First-principles data

Q: What does DFT-r2SCAN give for KPt₄As₂ (space group Cmmm, no. 65)?
A: The net magnetic moment μ is 0.0 μ_B/atom.